DFT results

- Sr2Bi2O2Te3 in C2/m, (010) surface, 6.4 Å film: r2SCAN work function 4.06 eV
- IrB, (100) surface slab, approx. thickness 8 Å, Rh instead of the outermost Ir: HSE03 work function 5.04 eV
- Ca₄PtAu in No. 15, (001) surface plane, 5.5 Å thick film: WC work function 1.90 eV
- RuCuO₄ in No. 14, (010) surface plane, 8.7 Å thick film: MS-PBEl work function 6.18 eV
- Pb₅Se₄Te in No. 71, (001) surface plane, 10.9 Å thick film: LDA work function 4.66 eV
- La₂AuGe in No. 225, (110) surface plane, 10.5 Å thick film: PBEsol work function 2.88 eV
- HfGe₂ in No. 180, (0001) surface plane, 21.0 Å thick film: LDA work function 4.03 eV
- AgCu₄ in No. 139, (110) surface plane, 7.5 Å thick film: GAM work function 4.23 eV